Computed values

| formula | space group | system | method | result |
|---|---|---|---|---|
| Hf3ZrO8 | Pmm2 | neutral Hf vacancy (site 1 of 2), 24-atom cell | PBEsol | mean outward shift of the defect site's first shell of neighbours 0.133 Å; largest shift of a host atom 0.177 Å |
| AlP | Imm2 | As_P, -1% biaxial strain in the (110) plane, 1/16 doping | PBEsol | lattice constant a 3.830 Å; lattice constant b 3.918 Å; lattice constant c 5.416 Å; mean distance from the doped site to its 4 nearest neighbours 2.425 Å; change in volume per atom 0.393 % |
| Ti2CoNiSi8 | Cmmm | neutral Si-on-Ti antisite, 24-atom cell | rev-vdW-DF2 | density of states within about 0.4 eV of the Fermi level 0.427 states/eV per atom |
| InAlS3 | Cm | two-dimensional (2D) nanosheet, layer count 3 | PBE+D3(BJ) | cleavage energy 0.32 J/m² |